Calculated properties

Compound & Space group & Functional & Result \\
\hline
Ag2SiSe3 & P21/c & DFT (r2SCAN) & first-order pressure coefficient of the electronic gap 42.9 meV/GPa; calculated volumetric deformation potential of the energy gap -1.53 eV; calculated dE_g^dir/d ln V -1.26 eV; bulk modulus under hydrostatic loading 35.6 GPa \\
C6H12CaO14P2 & P-1 & GW (G0W0 from r²SCAN) & calculated smallest direct gap 6.83 eV; quasiparticle renormalization factor Z at the VBM 0.81; quasiparticle renormalization factor Z at the CBM 0.83 \\
TiCrMn2 & P4/mmm & DFT (r2SCAN) & magnetic moment per atom 0.44 Bohr magnetons per atom \\
OsBr3Cl & Cc & r²SCAN+rVV10 & mean atoms-in-molecules (AIM) basin volume for Os 15.1 Å3; mean atoms-in-molecules (AIM) basin volume for Br 30.1 Å3; mean atoms-in-molecules (AIM) basin volume for Cl 29.0 Å3 \\